DFT results

crystal; space group; theory; mean bond length at the W site for 3-fold coordination [angstrom]; mean bond length at the Nb site for 3-fold coordination [angstrom]
Nb3WS5Te3; #8; PBE+D3(BJ); 2.420; 2.438